With LDA, we obtain for CdI2-type ZrTe$_2$ (strained +3.6% in shear between [11-20] and [1-100]) a density of electronic states g(E) within roughly 0.2 eV on either side of the Fermi level of 0.327 states/eV per atom and a Fermi-surface average of v$_F$ of 4.404 10⁵ m/s.
With rev-vdW-DF2, we obtain for Ge$_5$S$_4$Se$_6$ (P3m1) a mean atomic volume of 22 Å^3/atom.
Calculations on ZnGeO$_3$ (Amm2) with rigid-ion Morse (force field) yield a Hill-averaged shear modulus G$_H$ of 45.41 GPa, an isotropic Young's modulus in the Voigt–Reuss–Hill (VRH) scheme of 118.8 GPa, a polycrystalline Poisson's ratio ν (Hill average) of 0.308, a longitudinal sound velocity v$_l$ (polycrystalline) of 6.089 km/s, a v$_t$ (polycrystal) of 3.206 km/s and an elastic-constant Debye temperature T$_D$ of 443.0 K.
Calculations on Fr$_3$HBr$_2$ (P-3m1) (at the lattice parameters of Fr$_3$HCl$_2$) with PBEsol yield a Hill-averaged shear modulus G$_H$ of 6.13 GPa, an isotropic Young's modulus in the Voigt–Reuss–Hill (VRH) scheme of 16.23 GPa, an elastic stiffness coefficient c$_{11}$ of 21.52 GPa, an elastic stiffness coefficient c$_{12}$ of 8.98 GPa and an elastic stiffness coefficient c$_{13}$ of 14.41 GPa.
Calculations on MgHg2Zn3Te6 (P3m1) with mTASK yield an average electron effective mass of 0.11 m_0.
With r²SCAN, we obtain for Ti3Co5Al2 (P4/mmm) a mean atomic volume of 13 Å^3/atom.
With evGW@r²SCAN, we obtain for BaCu2TiS4 (I222) (at 3 GPa) a calculated minimum vertical band gap of 1.943 eV.
Experiment gives unstrained ZnSe (wurtzite, P63mc) a band gap of 2.8 eV. With r²SCAN, we obtain for wurtzite ZnSe (P6$_3$mc) (ε_[11-20] = -3%, uniaxial) a calculated bandgap energy of 1.8 eV.
Calculations on VRb$_2$F$_4$ (I4/mmm) (↑↑↓) with HSE06 yield a net magnetization of 0.1 μ_B/atom.
Calculations on CaSb2RuO6 (R3) (-3% uniaxial strain along [0001]) with PBEsol yield a net magnetization of 0.2 μ_B/atom.
Calculations on Zn$_2$PdMg$_4$ (R-3m) with BEEF-vdW yield a ΔH$_f$ of -0.2 eV per atom.
With HSE06, we obtain for Ni$_7$PtPdFe$_3$ (Pmmm) a mean atomic volume of 12 Å^3/atom.
With HSE06, we obtain for PdLu$_2$BaO$_5$ (P4/mbm) a calculated bandgap energy of 3.8 eV.
With MACE-MPA-0 (machine-learned potential), we obtain for Ni$_3$Fe$_2$V (P4/mmm) (+0.8% biaxial strain parallel to (001)) a mean atomic volume of 12 Å^3/atom.
With r²SCAN, we obtain for In$_3$Cu$_{12}$Fe (P4/mmm) (ε_[100] = +4.5%, uniaxial) a mean atomic volume of 13 Å^3/atom.
Calculations on Ga$_2$Au$_2$TiMg$_2$ (R-3m) with PET-MAD-S 1.6 (machine-learned potential) yield a mean atomic volume of 18 Å^3/atom.
Calculations on Er$_2$NO (R-3m) with r²SCAN (remark: not the ground state) yield a ΔH$_f$ of -3.0 eV per atom.
With HSE12s, we obtain for SnTaVS6 (P-31m) (remark: not the ground state) a maximum site-projected spin moment of 1.773 Bohr magnetons.
Calculations on HgCd$_3$SeS$_3$ (Imm2) with MACE-MPA-0 (machine-learned potential) yield a ΔH$_f$ of -0.5 eV per atom.
As measured, ZrS2 (P-3m1) has a band gap of 1.82 eV. With HSE06, we obtain for 1T-ZrS$_2$ (P-3m1) a calculated bandgap energy of 1.7 eV.
Calculations on Ga$_2$AuRh$_4$Fe (P4/mmm) (-3% biaxial strain parallel to (001)) with PBEsol yield an elastic strain energy of 10.31 meV per atom and a direction-averaged in-plane stress σ$_{ip}$ (positive for tension) of -4.369 GPa.
With PBEsol, we obtain for K2Cd2STeSe (Cm) (-0.75% biaxial strain in the (001) plane) a calculated bandgap energy of 1.3 eV.
With r²SCAN+D3(BJ)-ATM, we obtain for C4H6S2 (P21/c) a mean atomic volume of 12 Å^3/atom.
Calculations on Cs3Tl2GaO6 (C2/m) (+0.75% biaxial strain in the (010) plane) with PBEsol yield a calculated bandgap energy of 1.2 eV.